First-principles data

Crystal; Space group; Case; Theory; Result
zinc-blende ZnS; F-43m; +1.2% biaxial strain in the (001) plane; Stillinger-Weber (force field); "strain energy 1.454 meV per atom; average in-plane normal stress (+ tensile, − compressive) 0.973 GPa"
GeSi11; Cm; -2.4% biaxial strain in the (001) plane; MACE-MPA-0 (machine-learned potential); "strain energy 12.08 meV per atom; average in-plane normal stress (+ tensile, − compressive) -3.891 GPa"
GdAgS2; R3m; -3.6% biaxial strain in the (0001) plane; MACE-MPA-0 (machine-learned potential); "strain energy 20.02 meV per atom; average in-plane normal stress (+ tensile, − compressive) -3.506 GPa"
Ge6TeSe5; Cm; -1.2% uniaxial strain along [001]; MACE-MPA-0 (machine-learned potential); "strain energy 0.445 meV per atom; σ_uniaxial (tensile > 0) -0.496 GPa"